Calculated properties

Calculations on a surface Cu atom (bonded to 9 Cu, and to Pt of the adsorbate; 0.1 Å above the adsorbate-free surface's top heavy atom; one of 3 alike) beside the adsorbed product of the step Pt(MeCp)Me3 → Pt(MeCp)Me2* + Me* on adsorbate-free Cu (111) facet (adsorbate coverage of 1.14 per nm²) with r2SCAN on r2SCAN+rVV10 geometries (remark: the product may have lower forms) yield a ground-state partial charge on Cu from Bader analysis of 0.08 e and a Bader charge of Cu with the core hole (hole charge included) of 0.59 e.